Calculated properties

HSE06 hybrid DFT gives a Cl dopant on an O site (site 1 of 2) in orthorhombic Na₃Ca₂TaO₆ (Fddd) (1 in 12) (remark: doubtful: differences from other cells or methods may come from unequal k-meshes, smearings or other settings) a largest single-site spin moment (m_max) of 0.439 μ_B.

HSE06 hybrid DFT gives a monoclinic NiV₂O₆(001) slab (C2/c) (10.6 Å film) a largest single-site spin moment (m_max) of 1.749 μ_B.

DFT (PBEsol) predicts that a Cr dopant on a Ge site in monoclinic CuInGeO₄ (Cc) (1 in 4) (remark: doubtful: differences from other cells or methods may come from unequal k-meshes, smearings or other settings) has a largest single-site spin moment (m_max) of 1.543 μ_B.

r2SCAN+D3(BJ) predicts that a monoclinic VAlO₃(100) slab (P2₁/m) (4.9 Å film) (remark: not the ground state) has a largest single-site spin moment (m_max) of 1.440 μ_B.

HSE12s gives a rhombohedral KRhF₆(11-20) slab (R-3) (7.5 Å film) a largest single-site spin moment (m_max) of 1.286 μ_B.

HISS predicts that a Mo dopant on a Nb site in orthorhombic NbVO₅ (Pmn2₁) (25% Mo) (remark: doubtful: differences from other cells or methods may come from unequal k-meshes, smearings or other settings) has a largest single-site spin moment (m_max) of 0.757 μ_B.

r2SCAN+rVV10 gives the (10-10) surface of Sn2NiF6 (P-3) (20.3 Å film) a largest single-site spin moment (m_max) of 1.757 μ_B.

r2SCAN+rVV10 gives a neutral Pd-on-Pt antisite in PtPd2Ni5 (Pmm2) (32-atom cell) a largest single-site spin moment (m_max) of 0.926 μ_B.